According to DFT (PBE), GaAl2AsSb2 (P3m1) has a bulk modulus B0 of 53 GPa.
According to GFN1-xTB (tight binding), SnSi4C5 (#119) has a bulk modulus B0 of 196 GPa.